compound, symmetry, method, result
ScMoO4, "P2/c, no. 13", r2SCAN, net moment 0.00 μB per atom
FePd6Au, "P4/mmm, no. 123", r2SCAN, energy of the cheapest swap of two unlike atoms 0.04 eV